{"formula": "TaVCN", "sg": "P-6m2, hexagonal", "xc": "MACE-MPA-0 (machine-learned potential)", "lowest optical phonon at the zone centre (negative if imaginary) [cm⁻¹]": 64.33}